DFT results

Q: What does DFT (r2SCAN) give for interstitial F next to interstitial O in diamond cubic Si [Fd-3m] (charge +1, C1 but nearly Cs symmetry, local vibrational mode: the 2nd highest of 3)?
A: The share of the mode's kinetic energy (on a Si 1.61 Å from the defect's O) is 0.35, the share of the mode's kinetic energy (on a Si 1.66 Å from the defect's O) is 0.33, the share of the mode's kinetic energy (on the defect's O) is 0.28, the share of the mode's kinetic energy (on the defect's F) is 0.03 and the angle of the motion from a ⟨111⟩ direction (for the defect's O) is 5 degrees.

Task: estimate the DFT (r2SCAN) result for the (C_Si + C_Si) complex in beta-silicon nitride (charge -2, Cs symmetry, local vibrational mode: the 2nd highest of 3 found about its light atoms, in a phonon gap) (remark: further local modes may be missing).
Answer: share of the mode's kinetic energy (on a nearby Si, the highest in share of 3 such) 0.04, share of the mode's kinetic energy (on a nearby Si, the 2nd highest in share of 3 such) 0.03 and share of the mode's kinetic energy (on a nearby Si, the 3rd highest in share of 3 such) 0.03

Q: What does DFT (r2SCAN) give for the (C_O + Zr_Hf) complex in monoclinic hafnium oxide (charge +4, at a 3-fold site of O, C1 symmetry, local vibrational mode: the highest of 3, mainly a stretch of O-C)?
A: The share of the mode's kinetic energy (on the defect's C) is 0.61, the share of the mode's kinetic energy (on an O 1.30 Å from the defect's C) is 0.32 and the share of the mode's kinetic energy (on an O 1.32 Å from the defect's C) is 0.07.

Task: estimate the DFT (r2SCAN) result for the (F_i + H_i) complex in wurtzite gallium nitride (charge 0, Cs symmetry, local vibrational mode: the 5th highest of 8, mostly of atoms other than the defect's H and F) (remark: may lie within the host's longitudinal optical band).
Answer: share of the mode's kinetic energy (on an N 2.42 Å from the defect's F, the higher in share of 2 such) 0.34, share of the mode's kinetic energy (on an N 2.42 Å from the defect's F, the lower in share of 2 such) 0.32, share of the mode's kinetic energy (on an N 1.01 Å from the defect's H) 0.08 and share of the mode's kinetic energy (on the defect's F) 0.03

Q: What does DFT (r2SCAN) give for C on Si's site next to Ga on Si's site in alpha-quartz SiO2 [P3221] (charge -1, C1 symmetry, local vibrational mode: the 3rd highest of 5, in a phonon gap)?
A: The share of the mode's kinetic energy (on an O 1.33 Å from the defect's C) is 0.02 and the share of the mode's kinetic energy (on a nearby Si, the 3rd highest in share of 3 such) is 0.02.

Q: What does DFT (r2SCAN) give for the (O_C + O_C) complex in 4H-silicon carbide (4H polytype, charge 0, C1 symmetry, local vibrational mode: the 2nd highest of 2, in a phonon gap)?
A: The share of the mode's kinetic energy (on a nearby C, the higher in share of 2 such) is 0.15, the share of the mode's kinetic energy (on the defect's O with the longer distance to its nearest Si) is 0.14, the share of the mode's kinetic energy (on the defect's O with the shorter distance to its nearest Si) is 0.14, the share of the mode's kinetic energy (on a nearby C, the lower in share of 2 such) is 0.08, the share of the mode's kinetic energy (on a Si 1.71 Å from the defect's O) is 0.05 and the share of the mode's kinetic energy (on a Si 1.67 Å from the defect's O) is 0.05.

Q: What does DFT (r2SCAN) give for Y on Al's site next to interstitial H in alpha-Al2O3 [R-3c] (charge +1, C1 symmetry, local vibrational mode: the 2nd highest of 3, a bend or wag of H across its bond to O)?
A: The share of the mode's kinetic energy (on the defect's H) is 0.94 and the angle of the motion from the c axis (for the defect's H) is 53 degrees.

Q: What does DFT (r2SCAN) give for interstitial H next to interstitial H in beta-Ga2O3 [C2/m] (charge 0, Cs symmetry, local vibrational mode: the highest of 4, mainly a stretch of H-H) (remark: the structure may be metastable in r2SCAN)?
A: The share of the mode's kinetic energy (on the other of the defect's two H) is 0.50 and the share of the mode's kinetic energy (on one of the defect's two H) is 0.50.

Q: What does DFT (r2SCAN) give for the (C_O + W_In) complex in bixbyite indium oxide (charge +3, C1 symmetry, local vibrational mode: the 2nd highest of 2 found about its light atoms)?
A: The share of the mode's kinetic energy (on the defect's C) is 0.45, the share of the mode's kinetic energy (on an O 1.52 Å from the defect's C) is 0.44 and the angle of the motion from a ⟨111⟩ direction (for the defect's C) is 16 degrees.

Q: What does DFT (r2SCAN) give for interstitial O in rutile SnO2 [P42/mnm] (charge +1, C1 but nearly C2 symmetry, local vibrational mode: the highest of 2, mainly a stretch of O-O)?
A: The share of the mode's kinetic energy (on the defect's O) is 0.50, the share of the mode's kinetic energy (on an O 1.33 Å from the defect's O) is 0.50 and the angle of the motion from the c axis (for the defect's O) is 33 degrees.

Q: What does DFT (r2SCAN) give for the (Mg_Zn + Si_Ga) complex in monoclinic IGZO [P2/m] (Ga and Zn ordered in rows, charge +1, C1 symmetry, local vibrational mode: the highest of 4, mainly a stretch of O-Si)?
A: The share of the mode's kinetic energy (on an O 1.63 Å from the defect's Si) is 0.53 and the share of the mode's kinetic energy (on the defect's Si) is 0.41.

Q: What does DFT (r2SCAN) give for the (N_S + Ta_Mo) complex in molybdenite (molybdenum disulfide) [P63/mmc] (2H polytype, at the measured lattice, charge 0, Cs symmetry, local vibrational mode: the 2nd highest of 4)?
A: The share of the mode's kinetic energy (on the defect's N) is 0.88, the share of the mode's kinetic energy (on a Mo 1.99 Å from the defect's N) is 0.04, the share of the mode's kinetic energy (on a Mo 2.00 Å from the defect's N) is 0.03, the share of the mode's kinetic energy (on a nearby S) is 0.03 and the angle of the motion from the c axis (for the defect's N) is 31 degrees.